First-principles data

According to B2GP-PLYP-D3(BJ)//ωB97X-D3(BJ), the gas-phase dissociative electron attachment e⁻ + GaH2Et → GaHEt⁻ + H (remark: not checked against measurements) has a 0 K thermochemical threshold energy of 2.34 eV.